With r2SCAN disordered spins, we obtain for intermetallic TaMn2 [P63/mmc, No. 194] (transition: Néel) a mean-field Néel temperature from disordered spins of 852 K.
With r2SCAN disordered spins, we obtain for intermetallic Mn3Ga2Al [Cmmm, No. 65] (transition: Néel) a mean-field Néel temperature from disordered spins of 1140 K.